Simulation summary

r2SCAN meta-GGA gives Ca2GaTaO6 [P21/c, #14] (at T = 600 K) a cubic forces at classical thermal displacements percent of harmonic of 20, a four phonon percent of heat carrying phonons scattering of 11 and a tunnelling percent of conductivity of 28. r2SCAN meta-GGA gives hexagonal PtSn (at T = 300 K) a cubic forces at classical thermal displacements percent of harmonic of 21, a four phonon percent of heat carrying phonons scattering of 9 and a tunnelling percent of conductivity of 2. r²SCAN and r²SCAN+rVV10 gives MgHgCd2Se4 [I-42m, #121] (remark: signs depend on the cell's orientation) an electrons' part of the Pockels coefficient (r63) of -3.65 pm/V and an electrons' part of the Pockels coefficient (r41) of -3.62 pm/V. r²SCAN+rVV10 predicts that Al3Te3I [Pnma] (at 600 K) has a cubic forces at classical thermal displacements percent of harmonic of 26, a four phonon percent of heat carrying phonons scattering of 23 and a tunnelling percent of conductivity of 7. r²SCAN+U predicts that BiFeO4 [I41/a] (remark: has imaginary modes; may be too low, without LO-TO splitting) has a highest phonon frequency of 674 cm-1. r2SCAN meta-GGA gives La2Si2O7 [P1, #1] (at T = 300 K) a frequency below which heat is carried (50%) of 54 cm-1 and a frequency below which heat is carried (90%) of 182 cm-1. r²SCAN+U gives RbFeF4 [P4/mbm, #127] a magnetic moment of 0.00 μB per atom. r²SCAN+rVV10 predicts that SnSe [P21/m, #11] has a vibrational free energy (50 K) of 17 meV/atom, a vibrational free energy (100 K) of 9 meV/atom, a vibrational free energy (200 K) of -22 meV/atom, a vibrational free energy (298 K) of -65 meV/atom, a vibrational free energy (600 K) of -240 meV/atom and a vibrational free energy (1000 K) of -533 meV/atom.